An O atom (bonded to 2 In and 1 Zn; 3.76 Å from the defect) at an O vacancy holding two H (charge 0; as two H on metals; the missing O was bonded to 2 In, 1 Ga and 1 Zn; nearest metals In at 2.0 Å, Ga at 2.3 Å, In at 2.5 Å, Zn at 2.5 Å and Zn at 3.4 Å) in a-InGaZnO4 (low density, 4.75 g/cc) was studied in LAK on r2SCAN geometries (remark: such values missed their lab check; a learned potential made the glass), where its ¹⁷O NMR quadrupolar coupling parameter C_Q equals 4.44 MHz.
Within r2SCAN, the complex formed by C incorporated on the Si sublattice and N incorporated on the O sublattice (C_{Si}–N_{O}) in α-quartz SiO2 (charge 0, C1 symmetry, local vibrational mode: the highest of 4, in a phonon gap) (remark: its lab check passed, but had no case like this) is found to have a harmonic frequency of 986 cm⁻¹, a harmonic vibrational wavenumber after ¹²C → ¹³C isotopic substitution of the defect's C of 969 cm⁻¹ and a ¹⁸O-labelled mode wavenumber in the harmonic approximation (label replacing one ¹⁶O at 1.40 Å from the C of the defect) of 981 cm⁻¹.